Ta6Mo5Sb (space group Immm) by DFT-r2SCAN => ε″ (interband, 3 eV) 23, ε″ (interband, 5 eV) 18
Ni2Zn3In (space group P6/mmm) by DFT-r2SCAN => ε″ (interband, 0.5 eV) 50, ε″ (interband, 0.75 eV) 21, ε″ (interband, 1 eV) 12, ε″ (interband, 1.25 eV) 6.4, ε″ (interband, 1.5 eV) 5.3, ε″ (interband, 2 eV) 15
LiPt2CdGa2 (space group P-3m1) by DFT-r2SCAN => ε″ (interband, 0.5 eV) 62, ε″ (interband, 0.75 eV) 35, ε″ (interband, 1 eV) 27, ε″ (interband, 1.25 eV) 26, ε″ (interband, 1.5 eV) 24, ε″ (interband, 2 eV) 12
SrCa2Au2 (space group P4/mbm) by DFT-r2SCAN => ε″ (interband, 3 eV) 3.7, ε″ (interband, 5 eV) 4.0
Ca2YPt4Ga3 (space group P-4m2) by DFT-r2SCAN => ε″ (interband, 0.5 eV) 58, ε″ (interband, 0.75 eV) 63, ε″ (interband, 1 eV) 40, ε″ (interband, 1.25 eV) 26, ε″ (interband, 1.5 eV) 25, ε″ (interband, 2 eV) 12
Y4CTe3 (space group Cmmm) by r2SCAN+rVV10 => ε″ (interband, 0.5 eV) 19, ε″ (interband, 0.75 eV) 15, ε″ (interband, 1 eV) 6.7, ε″ (interband, 1.25 eV) 5.9, ε″ (interband, 1.5 eV) 6.1, ε″ (interband, 2 eV) 7.5
Sc6Cu5Ga (space group Cmmm) by DFT-r2SCAN => ε″ (interband, 3 eV) 9.5, ε″ (interband, 5 eV) 11
TaTe2 (space group Pnma) by r2SCAN+rVV10 => ε″ (interband, 0.5 eV) 30, ε″ (interband, 0.75 eV) 26, ε″ (interband, 1 eV) 20, ε″ (interband, 1.25 eV) 13, ε″ (interband, 1.5 eV) 11, ε″ (interband, 2 eV) 9.3
Sc2NiPdC (space group P4/mmm) by DFT-r2SCAN => ε″ (interband, 3 eV) 6.2, ε″ (interband, 5 eV) 8.9
LaMgGe2 (space group Pnma) by DFT-r2SCAN => ε″ (interband, 0.5 eV) 46, ε″ (interband, 0.75 eV) 42, ε″ (interband, 1 eV) 33, ε″ (interband, 1.25 eV) 19, ε″ (interband, 1.5 eV) 18, ε″ (interband, 2 eV) 17
In3Ga4Ge2 (space group P-62m) by DFT-r2SCAN => ε″ (interband, 3 eV) 10, ε″ (interband, 5 eV) 2.1
Ca4PdAg (space group P4/mcc) by DFT-r2SCAN => ε″ (interband, 0.5 eV) 51, ε″ (interband, 0.75 eV) 39, ε″ (interband, 1 eV) 30, ε″ (interband, 1.25 eV) 17, ε″ (interband, 1.5 eV) 10, ε″ (interband, 2 eV) 4.7
Zr3IrPd (space group Cmcm) by DFT-r2SCAN => ε″ (interband, 3 eV) 12, ε″ (interband, 5 eV) 12
La2Pt3 (space group Immm) by DFT-r2SCAN => ε″ (interband, 0.5 eV) 41, ε″ (interband, 0.75 eV) 19, ε″ (interband, 1 eV) 18, ε″ (interband, 1.25 eV) 20, ε″ (interband, 1.5 eV) 17, ε″ (interband, 2 eV) 15
Ta2Pd9Te (space group P4/mmm) by DFT-r2SCAN => ε″ (interband, 3 eV) 23, ε″ (interband, 5 eV) 8.4
Ti2PTe (space group R3m) by DFT-r2SCAN => ε″ (interband, 3 eV) 14, ε″ (interband, 5 eV) 7.2
NbV5Rh2 (space group P-4m2) by DFT-r2SCAN => ε″ (interband, 0.5 eV) 103, ε″ (interband, 0.75 eV) 90, ε″ (interband, 1 eV) 57, ε″ (interband, 1.25 eV) 57, ε″ (interband, 1.5 eV) 62, ε″ (interband, 2 eV) 40
TiTa2Ru3 (space group P4/mmm) by DFT-r2SCAN => ε″ (interband, 0.5 eV) 51, ε″ (interband, 0.75 eV) 39, ε″ (interband, 1 eV) 27, ε″ (interband, 1.25 eV) 17, ε″ (interband, 1.5 eV) 16, ε″ (interband, 2 eV) 21
Ba2Ag5Ga4 (space group C2/m) by DFT-r2SCAN => ε″ (interband, 3 eV) 8.2, ε″ (interband, 5 eV) 4.6
Cr2MnCo (space group P4mm) by DFT-r2SCAN => ε″ (interband, 0.5 eV) 29, ε″ (interband, 0.75 eV) 26, ε″ (interband, 1 eV) 31, ε″ (interband, 1.25 eV) 27, ε″ (interband, 1.5 eV) 34, ε″ (interband, 2 eV) 29
BaPdCuSi (space group R3m) by DFT-r2SCAN => ε″ (interband, 0.5 eV) 31, ε″ (interband, 0.75 eV) 23, ε″ (interband, 1 eV) 16, ε″ (interband, 1.25 eV) 8.5, ε″ (interband, 1.5 eV) 8.7, ε″ (interband, 2 eV) 13
YCoIn4Ga (space group P4/mmm) by DFT-r2SCAN => ε″ (interband, 0.5 eV) 41, ε″ (interband, 0.75 eV) 37, ε″ (interband, 1 eV) 31, ε″ (interband, 1.25 eV) 32, ε″ (interband, 1.5 eV) 27, ε″ (interband, 2 eV) 37
Zr2Ni3CuAl2 (space group P3m1) by DFT-r2SCAN => ε″ (interband, 0.5 eV) 39, ε″ (interband, 0.75 eV) 42, ε″ (interband, 1 eV) 24, ε″ (interband, 1.25 eV) 15, ε″ (interband, 1.5 eV) 13, ε″ (interband, 2 eV) 16
MgInSn2 (space group P4/mmm) by DFT-r2SCAN => ε″ (interband, 3 eV) 8.2, ε″ (interband, 5 eV) 1.6